Simulation summary

NbAgCo3Ni [R3m], +1.5% biaxial strain in the (0001) plane, other dimensions held by PBEsol+DMFT => largest lasting moment of a d shell in the paramagnet 0.554 μB, largest instantaneous moment of a d shell 1.780 μB, mass enhancement of the quasiparticles 1.899
Ca<sub>2</sub>NiPtGa [Imm2] by PBEsol+DMFT => largest lasting moment of a d shell in the paramagnet 0.029 μB, largest instantaneous moment of a d shell 0.932 μB, mass enhancement of the quasiparticles 1.088
Ni<sub>7</sub>Al [I4/mmm], biaxially strained by -0.75% in the (100) plane by PBEsol+DMFT => largest lasting moment of a d shell in the paramagnet 0.276 μB, largest instantaneous moment of a d shell 1.039 μB, mass enhancement of the quasiparticles 1.942
TiPt<sub>2</sub>S<sub>2</sub>Se<sub>4</sub> [P3m1] by PBEsol+DMFT => largest lasting moment of a d shell in the paramagnet 0.046 μB, largest instantaneous moment of a d shell 1.444 μB